First-principles data

Ge₅Si₄Sn in Cm, #8, (010) biaxial strain, ε∥ = +3.6%, ε⊥ = 0
functional: GFN1-xTB (tight binding)
strain-induced change in total energy: 29.93 meV/atom
average in-plane stress (tensile positive): 4.986 GPa

Sb₄Se₃Te₃ in Pm, #6, uniaxial strain ∥ [100]: -1%
functional: LDA
strain-induced change in total energy: 0.289 meV/atom
σ (uniaxial, tension positive): -0.328 GPa

As₃Ga₂In₄P₃ in Cm, #8, biaxially strained by -0.5% in the (001) plane
functional: PBEsol
strain-induced change in total energy: 0.642 meV/atom
average in-plane stress (tensile positive): -0.690 GPa

Al₅Co₂ in P6₃/mmc, #194, biaxially strained by +2.4% in the (0001) plane
functional: PET-MAD-S 1.6 (machine-learned potential)
strain-induced change in total energy: 11.78 meV/atom
average in-plane stress (tensile positive): 5.623 GPa

AlLaO₃ in I4/mcm, #140, biaxially strained by +3% in the (001) plane
functional: PET-MAD-S 1.6+D3(BJ) (machine-learned potential)
strain-induced change in total energy: 21.06 meV/atom
average in-plane stress (tensile positive): 9.883 GPa

AlGaO₄Zn in Imma, #74, (100) biaxial strain, ε∥ = +4.5%, ε⊥ = 0
functional: PET-OMat-S+D3(BJ) (machine-learned potential)
strain-induced change in total energy: 51.43 meV/atom
average in-plane stress (tensile positive): 16.40 GPa

4H-SiC in P63mc, +2.4% biaxial strain in the (0001) plane, other dimensions held
functional: GFN1-xTB (tight binding)
strain-induced change in total energy: 20.07 meV/atom
average in-plane stress (tensile positive): 11.28 GPa

SnSi3O8 in C2/m, -1% biaxial strain in the (010) plane
functional: PBEsol
strain-induced change in total energy: 2.845 meV/atom
average in-plane stress (tensile positive): -4.770 GPa